crystal & space group & case & functional & remark & result \\
\hline
Cu1 In1 S1 Se1 & Cc, #9 & - & DFT (r2SCAN) & - & C$_{11}$ 106 GPa; C$_{12}$ 36.7 GPa; C$_{13}$ 57.3 GPa; C$_{22}$ 106 GPa; C$_{23}$ 57.4 GPa; C$_{33}$ 87.8 GPa \\
Bi1 Te3 Y4 & Cmmm, #65 & - & r²SCAN+rVV10 & - & formation energy from the elements -1.46 eV per atom \\
Li4 Ni1 O6 Pd1 & C2, #5 & - & r²SCAN+U & - & effective mass of electrons 1.80 m_e \\
Er1 Rb1 S2 & R-3m, #166 & - & r²SCAN+rVV10 & - & shear modulus μ 31.9 GPa; elastic modulus 79.1 GPa; lateral contraction ratio ν 0.24; crystallographic density D$_{x}$ 5.00 g/cm³; bulk modulus −V(∂P/∂V) 50.7 GPa; A$_{U}$ 0.59 \\
Mo1 Nb1 Ta14 & Cmmm, #65 & - & DFT (r2SCAN) & - & bare plasma frequency ω$_{pl}$ 6.51 eV; root-mean-square Fermi velocity 5.12 ×10⁵ m/s; electrical resistivity times electron MFP 6.33 ×10⁻¹⁶ Ω m²; minimum plasma frequency 5.36 eV; largest principal plasma frequency 7.90 eV; ρλ product along the best axis 4.36 ×10⁻¹⁶ Ω m² \\
Ni1 Ru3 Ti4 & Pmmm, #47 & - & DFT (r2SCAN) & metallic, and in good metals electrons carry most of the heat & K/μ 2.16; compressional wave velocity 6.49 km s⁻¹; transverse wave speed c$_{T}$ 3.47 km s⁻¹; Debye velocity 3.88 km s⁻¹; Debye temperature 476 K; theoretical minimum κ$_{L}$ 1.3 W/(m·K) \\
CdSn2S3 & Imm2 & - & r²SCAN + spin-orbit coupling & - & r²SCAN energy gap with spin-orbit interaction 0.51 eV \\
Rb3 Se2 Ta1 Te2 & Fmm2, #42 & - & r²SCAN+rVV10 & - & effective mass of electrons 1.00 m_e \\
C$_{17}$H$_{18}$O$_{5}$ & C2, #5 & - & r²SCAN+rVV10 shifted to the HSE06 gap & - & static index of refraction (electronic only) 1.74; high-frequency dielectric constant ε$_{∞}$ 3.03; index of refraction n for 589 nm light 1.81; double refraction at long wavelengths 0.312; birefringence Δn at 589 nm 0.416; constringence 13 \\
Ca1 In6 Y1 & P4/mmm, #123 & - & DFT (r2SCAN) & - & 400–700 nm absorption cross section per volume of a sphere in water in the small-particle limit 12 μm²/μm³; 700–1350 nm absorption cross section per volume of a sphere in water in the small-particle limit 2.6 μm²/μm³ \\
Ca5 Ga1 Zn4 & P4/mmm, #123 & - & DFT (r2SCAN) & - & average Bader charge of Ca 1.29 e; average Bader charge of Zn -1.27 e; average Bader charge of Ga -1.40 e \\
Au8 Ga2 Sc1 & P-1, #2 & - & DFT (r2SCAN) & - & shortest Au–Ga distance 2.64 angstrom; shortest Sc–Au distance 2.90 angstrom \\
SrV2O5 & Pmmn & - & hybrid DFT (HSE06) & - & computed band gap E$_{g}$ 3.29 eV \\
BaNi3Al2 & P6/mmm & - & DFT (r2SCAN) & - & absolute value of the nuclear quadrupole coupling constant of nickel 5.18 MHz; Ni NQR frequency ν$_{NQR}$ (highest line) 2.67 MHz; Al-site V$_{zz}$ -2.14 ×10²¹ V/m²; asymmetry parameter of the electric field gradient at Al 0.00; absolute value of the nuclear quadrupole coupling constant of aluminum 7.60 MHz; Al NQR frequency ν$_{NQR}$ (highest line) 2.28 MHz \\
CaFe2O4-type BaDy$_{2}$O$_{4}$ & - & - & DFT (r2SCAN) & - & Ba-site V$_{zz}$ -10.1 ×10²¹ V/m²; asymmetry parameter of the electric field gradient at Ba 0.32; absolute value of the nuclear quadrupole coupling constant of barium 57.4 MHz; Ba NQR frequency ν$_{NQR}$ (highest line) 29.2 MHz \\
Cs1 O6 Pu1 U1 & Imma, #74 & - & DFT (r2SCAN) & - & Pu local moment 2.74 μ_B \\
Ba4 Mg3 Zn1 & P4/mmm, #123 & - & DFT (r2SCAN) & - & orbital-resolved DOS at E$_{F}$ for Ba 5d (eV⁻¹ per Ba atom) 1.01; orbital-resolved DOS at E$_{F}$ for Zn 3d (eV⁻¹ per Zn atom) 0.005 \\
Sn2Se3 & Cc & 119Sn Mössbauer spectrum & r²SCAN+rVV10 & - & site-averaged isomer shift δ$_{IS}$ (CaSnO$_{3}$ or SnO$_{2}$ reference) 2.54 mm/s \\
Cu4 K1 Sb2 & R-3m, #166 & - & DFT (r2SCAN) & - & formation energy from the elements -0.17 eV per atom \\
ZrCr2 & I41/amd & - & DFT (r2SCAN) & - & imaginary dielectric function ε$_{2}$ (interband only) at 3 eV 16; imaginary dielectric function ε$_{2}$ (interband only) at 5 eV 10 \\
At1 Br3 K4 & Cmmm, #65 & - & r²SCAN+rVV10 & - & hull distance 16 meV/atom; crystallographic density D$_{x}$ 3.33 g/cm³; formation energy E$_{f}$ calculated with spin–orbit coupling (SOC) -1.809 eV per atom \\
Ca2 Cd1 N2 & I4/mmm, #139 & - & DFT (r2SCAN) & - & cadmium 4d occupation number per atom 9.9; cadmium 4d band centre (filled states only, valence band top at zero) -8.96 eV; nitrogen 2p occupation number per atom 4.7; nitrogen 2p band centre (filled states only, valence band top at zero) -1.66 eV \\
B1 S5 Ta4 & C2/m, #12 & - & DFT (r2SCAN) & - & average Bader charge of Ta 1.77 e; average Bader charge of B -1.90 e; average Bader charge of S -1.03 e \\
Ge1 Ir1 Sc2 & P2$_{1}$/m, #11 & - & DFT (r2SCAN) & - & scandium 3d occupation number per atom 1.8; centre of gravity of the occupied Sc 3d states with respect to the Fermi energy -2.06 eV; iridium 5d occupation number per atom 8.1; centre of gravity of the occupied Ir 5d states with respect to the Fermi energy -2.63 eV; germanium 4s occupation number per atom 1.5; centre of gravity of the occupied Ge 4s states with respect to the Fermi energy -8.82 eV \\